We ran r2SCAN+rVV10 on an O atom (bonded to S, and to Cu of the surface) of intact adsorbed SO2 on adsorbate-free Cu(111) (coverage 1.14 × 10¹⁴ cm⁻²) and found that its O-S bond distance is 1.53 angstrom, its r(O_ads–Cu_surf) is 2.02 angstrom and its vertical position with respect to the top non-H surface atom prior to adsorption is 2.0 angstrom.
When an O atom (in CH3O3S; bonded to S; accepting 2 H bonds from O) of the adsorbed product of the step OH* + MeSO3H → O3SMe* + H2O on α-cristobalite SiO2(101) with 4.9 single silanols per nm² (coverage 0.61 per nm²) is calculated with r2SCAN+rVV10 (remark: the product may have lower forms), the O-S bond distance is 1.45 angstrom, the minimum H-to-acceptor distance in H-bonds accepted from oxygen donors is 1.78 angstrom and the vertical position with respect to the top non-H surface atom prior to adsorption is 1.0 angstrom.